Be$_9$Nb$_2$Hf (space group R-3m, #166)
functional: r2SCAN
electronic DOS at the Fermi energy: 0.32 per eV per atom

Zn$_3$Au$_2$Ca (space group C2/m, #12)
functional: r2SCAN
electronic DOS at the Fermi energy: 0.29 per eV per atom

TiIrAu (space group C2/m)
functional: r2SCAN
electronic DOS at the Fermi energy: 0.53 per eV per atom

Pa$_3$CeCs$_3$Se$_8$ (space group R-3m, #166)
functional: r2SCAN+rVV10
electronic DOS at the Fermi energy: 0.51 per eV per atom